interface between Re and GaN(0001) by r2SCAN with HSE06 band edges (remark: this method failed its lab check) -> n-SBH 1.40 eV, p-SBH 1.76 eV [lab value: Re on GaN: Schottky barrier for electrons = 1.06 eV (n-type, chemically cleaned, air-exposed, C-V)]
Pt₂B(0001)/SrAs(10-10) Schottky contact by r2SCAN+rVV10 with HSE06 band edges (remark: this method failed a lab check: a barrier's change between two metals on one substrate) -> n-SBH 0.04 eV, p-SBH 0.53 eV
interface between YZn₁₂ and CdZnTe₂(001) by r2SCAN with HSE06 band edges (remark: this method failed its lab check) -> n-SBH 0.20 eV, p-SBH 1.27 eV
Zn(10-10)/WSe₂ monolayer junction by r2SCAN+rVV10 with HSE06 band edges (remark: this method failed a lab check: a barrier's change between two contacts, against spectra) -> n-SBH 0.88 eV, p-SBH 0.87 eV
amorphous Ta2O5 on 4H-SiC by r2SCAN with hybrid band edges (remark: a learned potential made the glass; this method failed a lab check: barrier for electrons) -> conduction band discontinuity (insulator relative to the semiconductor) 0.463 eV
Ti₂AlC(0001)/SrHCl(001) Schottky contact by r2SCAN+rVV10 with HSE06 band edges (remark: this method failed a lab check: a barrier's change between two metals on one substrate) -> n-SBH 0.75 eV, p-SBH 4.29 eV
Pt3Si on diamond(110) by r2SCAN with HSE06 band edges (remark: this method failed its lab check) -> n-SBH 4.30 eV, p-SBH 0.99 eV
a-Y₀.₆B₀.₄O₁.₂₉N₀.₁₄/4H-SiC by r2SCAN with hybrid band edges (remark: a learned potential made the glass; this method failed a lab check: barrier for electrons) -> conduction band discontinuity (insulator relative to the semiconductor) 0.971 eV
CoSi₂(110)/MnSe(100) Schottky contact by r2SCAN+rVV10 with HSE06 band edges (remark: this method failed a lab check: a barrier's change between two metals on one substrate) -> n-SBH 1.48 eV, p-SBH 0.72 eV
TiN(001) bonded to baddeleyite-structured ZrO₂(111) by r2SCAN+rVV10 with HSE06 band edges -> n-SBH 0.70 eV [lab value: TiN on ZrO2: Schottky barrier for electrons = 2 eV (film, in ZrO2/SrO/ZrO2 capacitor stack, approximate, internal photoemission)]
LaMg₂(111)/BaNiO₃(10-10) Schottky contact by r2SCAN+rVV10 with HSE06 band edges (remark: this method failed a lab check: a barrier's change between two metals on one substrate) -> n-SBH 0.61 eV, p-SBH 2.58 eV
interface between Nb₃Ga₂ and c-BN(001) by r2SCAN with HSE06 band edges (remark: this method failed its lab check) -> n-SBH 3.19 eV, p-SBH 2.60 eV
interface between NbGe₂ and GaN(0001) by r2SCAN with HSE06 band edges (remark: this method failed its lab check) -> n-SBH 1.21 eV, p-SBH 1.94 eV
Pd₇Se₂(001)/CuAlS₂(110) Schottky contact by r2SCAN+rVV10 with HSE06 band edges (remark: this method failed a lab check: a barrier's change between two metals on one substrate) -> n-SBH 1.97 eV, p-SBH 1.16 eV
K(110) bonded to baddeleyite-structured HfO₂(111) by r2SCAN+rVV10 with HSE06 band edges -> n-SBH 0.49 eV
NiAl(110) bonded to TiO2-terminated SrTiO₃(001) by r2SCAN+rVV10 with HSE06 band edges -> n-SBH 0.20 eV